1T-tantalum disulphide (space group #164) by r²SCAN+D3(BJ) => unit-cell parameter a 3.364 angstrom, lattice constant c 5.916 angstrom [experimental value: a = 3.346, c = 5.859 Å (1T)]
orthorhombic AgBiSCl₂ (space group #63), Ge-on-Bi substitution (Ge_Bi), substituted fraction x = 1/6 by r²SCAN+D3(BJ) => unit-cell parameter a 3.962 angstrom, cell parameter along the b axis 13.36 angstrom, lattice constant c 8.800 angstrom, average nearest-neighbor distance at the 8-coordinate dopant site 2.986 angstrom, atomic volume change ΔΩ/Ω_0 -1.825 %
tetragonal Ti₂CN (space group #123) by GGA-PBE => unit-cell parameter a 3.031 angstrom, lattice constant c 4.288 angstrom, theoretical density 5.132 g/cm3, avg. NN distance r_NN 2.143 angstrom, smallest interatomic separation 2.143 angstrom
alpha-quartz silicon(IV) oxide, H-on-O substitution (H_O), substituted fraction x = 1/18 by r²SCAN => unit-cell parameter a 4.943 angstrom, lattice constant c 5.496 angstrom, average nearest-neighbor distance at the 2-coordinate dopant site 1.960 angstrom, atomic volume change ΔΩ/Ω_0 5.040 %
CaGa2As2 (space group R-3m), Ge substituting for Ga, 1 in 14 by GGA-PBE => unit-cell parameter a 4.047 angstrom, lattice constant c 25.48 angstrom, average nearest-neighbor distance at the 4-coordinate dopant site 2.584 angstrom, atomic volume change ΔΩ/Ω_0 0.858 %
pyrophanite (manganese metatitanate) (space group #148), Fe-on-Ti substitution (Fe_Ti), substituted fraction x = 1/8 by GGA-PBEsol => unit-cell parameter a 5.060 angstrom, lattice constant c 14.02 angstrom, average nearest-neighbor distance at the 6-coordinate dopant site 2.074 angstrom, atomic volume change ΔΩ/Ω_0 -1.148 %
rhombohedral Bi₃Se₄ (space group #166), S-on-Se substitution (S_Se) (6-fold site), doped with 25% sulfur by PBE+D3(BJ) => unit-cell parameter a 4.289 angstrom, lattice constant c 36.24 angstrom, average nearest-neighbor distance at the 6-coordinate dopant site 2.965 angstrom, atomic volume change ΔΩ/Ω_0 -2.900 %
enargite Cu₃AsS₄, Co-on-Cu substitution (Co_Cu) (site 1 of 2), substituted fraction x = 1/12 by GGA-PBE => unit-cell parameter a 7.492 angstrom, cell parameter along the b axis 6.465 angstrom, lattice constant c 6.192 angstrom, average nearest-neighbor distance at the 4-coordinate dopant site 2.204 angstrom, atomic volume change ΔΩ/Ω_0 0.221 %
orthorhombic ordered Ba₀.₅Sr₀.₅FCl (space group #74), I-on-Cl substitution (I_Cl) (9-fold site), substituted fraction x = 1/8 by GGA-PBE => unit-cell parameter a 6.095 angstrom, cell parameter along the b axis 6.185 angstrom, lattice constant c 14.76 angstrom, average nearest-neighbor distance at the 9-coordinate dopant site 3.398 angstrom, atomic volume change ΔΩ/Ω_0 4.049 %
monoclinic ordered Si₀.₅Ge₀.₅ (space group #10), C-on-Ge substitution (C_Ge) (next to 1 Ge and 3 Si), substituted fraction x = 1/12 by GGA-PBE => unit-cell parameter a 6.750 angstrom, cell parameter along the b axis 3.901 angstrom, lattice constant c 9.535 angstrom, average nearest-neighbor distance at the 4-coordinate dopant site 2.076 angstrom, atomic volume change ΔΩ/Ω_0 -5.279 %
orthorhombic Ni₃AgCu₂Sn₂ (space group #65), Zn-on-Cu substitution (Zn_Cu) (next to 8 Ni and 4 Sn), doped with 25% zinc by GGA-PBE => unit-cell parameter a 8.648 angstrom, cell parameter along the b axis 12.50 angstrom, lattice constant c 4.336 angstrom, average nearest-neighbor distance at the 12-coordinate dopant site 2.779 angstrom, atomic volume change ΔΩ/Ω_0 1.146 %
monoclinic ordered Si₀.₅Ge₂.₅N₄ (space group #6) by GGA-PBEsol => unit-cell parameter a 7.972 angstrom, cell parameter along the b axis 3.054 angstrom, lattice constant c 7.988 angstrom
hexagonal ordered In₀.₅Ga₀.₅S₀.₅Se₀.₅ (space group #187) by rVV10 => unit-cell parameter a 3.892 angstrom, lattice constant c 16.21 angstrom
rhombohedral In₅N₂As₃ (space group #160) by GGA-PBEsol => unit-cell parameter a 3.961 angstrom, lattice constant c 49.98 angstrom, theoretical density 6.066 g/cm3, avg. NN distance r_NN 2.353 angstrom, smallest interatomic separation 2.153 angstrom
monoclinic In₃Ga₂AlN₆ (space group #8), Hg-on-Ga substitution (Hg_Ga) (site 1 of 2), substituted fraction x = 1/6 by r²SCAN => unit-cell parameter a 12.48 angstrom, cell parameter along the b axis 3.374 angstrom, lattice constant c 7.987 angstrom, average nearest-neighbor distance at the 4-coordinate dopant site 2.255 angstrom, atomic volume change ΔΩ/Ω_0 2.253 %
trigonal RhPt₂ (space group #164), Pd-on-Rh substitution (Pd_Rh), biaxially strained by +1.5% in the (0001) plane ({111} in cubic notation), 25% replaced by palladium by GGA-PBE => unit-cell parameter a 2.819 angstrom, lattice constant c 6.720 angstrom, average nearest-neighbor distance at the 12-coordinate dopant site 2.791 angstrom, atomic volume change ΔΩ/Ω_0 0.401 %